DFT results

compound & symmetry & theory & volume-normalized absorption cross section of a small nanosphere in water (400–700 nm) [μm²/μm³] & volume-normalized absorption cross section of a small nanosphere in water (700–1350 nm) [μm²/μm³] \\
\hline
monoclinic Pd$_{3}$SnSb$_{2}$ (palladium tin antimonide) & P2$_{1}$/m, No. 11 & r²SCAN & 18 & 4.5 \\
monoclinic Rh$_{6}$B$_{2}$P & C2/m, No. 12 & r²SCAN & 18 & 4.4 \\
tetragonal intermetallic Sc$_{2}$NbCu & P4/mmm, No. 123 & r²SCAN & 18 & 4.8 \\
Ti6OS2 & C2/m & r²SCAN & 14 & 4.3 \\
rhombohedral Ca$_{3}$Ni$_{6}$IrB$_{2}$ (calcium nickel iridium boride) & R-3m, No. 166 & r²SCAN & 20 & 4.9 \\
LaIrCN & P4/nmm & r²SCAN & 7.5 & 12 \\
tetragonal intermetallic W$_{2}$Rh$_{9}$Zn & P4/mmm, No. 123 & r²SCAN & 6.4 & 2.5 \\
monoclinic intermetallic Ba$_{2}$Sn$_{3}$Bi$_{2}$ & C2/m, No. 12 & r²SCAN+rVV10 & 14 & 4.8 \\
tetragonal CaNiCuP$_{2}$ (calcium nickel copper phosphide) & I-4m2, No. 119 & r²SCAN & 16 & 8.6 \\
Hf2VZn & P4/mmm & r²SCAN & 12 & 5.5 \\
TiW2B2 & P4/mbm & r²SCAN & 12 & 3.8 \\
cubic intermetallic NbMnCoRu & F-43m, No. 216 & r²SCAN & 6.8 & 3.4 \\
tetragonal intermetallic TiPt$_{12}$Sn$_{3}$ & P4/mmm, No. 123 & r²SCAN & 8.7 & 2.3 \\
monoclinic intermetallic SrPd$_{9}$Ga$_{3}$ & C2/m, No. 12 & r²SCAN & 18 & 5.4 \\
MnPtCuGa & F-43m & r²SCAN & 22 & 7.9 \\
tetragonal intermetallic Ti$_{5}$Fe$_{4}$Ga & P4/mmm, No. 123 & r²SCAN & 11 & 4.9 \\
Cu3Zn & I4/mmm & r²SCAN & 32 & 0.49 \\
tetragonal intermetallic CaScAu$_{2}$ & P4/mmm, No. 123 & r²SCAN & 29 & 6.7 \\
Mg8PtAg2 & C2/m & r²SCAN & 14 & 3.5 \\
CaY4Cu5 & P4/mmm & r²SCAN & 32 & 6.0 \\
Bi2SbAs3 & Pmmn & r²SCAN+rVV10 & 3.4 & 0.90 \\
orthorhombic intermetallic Y$_{3}$Sc$_{2}$Al$_{3}$ & Immm, No. 71 & r²SCAN & 14 & 4.2 \\
cubic intermetallic CaPd$_{7}$ & Fm-3m, No. 225 & r²SCAN & 21 & 4.1 \\
tetragonal intermetallic Sc$_{3}$Rh$_{2}$Cu & P4/mmm, No. 123 & r²SCAN & 24 & 6.0 \\
tetragonal Ba$_{2}$Ir$_{3}$PdSb$_{4}$ (barium iridium palladium antimonide) & P-4m2, No. 115 & r²SCAN & 26 & 7.4 \\
orthorhombic intermetallic BaAg$_{3}$Al$_{2}$ & Cmcm, No. 63 & r²SCAN & 20 & 5.6 \\
tetragonal intermetallic CuAgAuZn & I-4m2, No. 119 & r²SCAN & 34 & 0.57 \\
hexagonal intermetallic Y$_{3}$IrIn$_{5}$ & P-62m, No. 189 & r²SCAN & 12 & 5.5 \\
orthorhombic intermetallic AgZnAl$_{6}$ & Amm2, No. 38 & r²SCAN & 4.9 & 1.3 \\
orthorhombic intermetallic Ca$_{2}$LaRh & Cmcm, No. 63 & r²SCAN & 25 & 6.9 \\
Y2PdSn4 & Amm2 & r²SCAN & 14 & 4.9 \\
hexagonal ScRh$_{6}$P$_{4}$ (scandium rhodium phosphide) & P-6, No. 174 & r²SCAN & 11 & 4.3 \\